BaCaTi2O6 [P4/mmm, tetragonal], (110)-plane biaxial strain: -0.8%
functional: DFT-PBE
E(ε) − E(0): 1.878 meV/atom
mean in-plane stress σ_∥ (positive = tensile): -2.902 GPa

AlGa3O6 [Cm, monoclinic]
functional: MACE-MPA-0 (machine-learned potential)
lowest optical phonon frequency at Γ (imaginary shown as negative): 109.9 cm-1